* (010)-oriented CoPtSi2 surface (Pmc2_1), film thickness 5.9 Å: PET-OMat-S (machine-learned potential) surface energy 1.94 J m⁻²